DFT results

Formula & Case & Functional & Remark & Mixing energy relative to isostructural CrCl$_3$ and CrI$_3$ sheets [meV atom⁻¹] \\
\hline
Cr2I5Cl & sheet & revPBE & doubtful: it includes the strain energy of another functional's geometry & 9.956 \\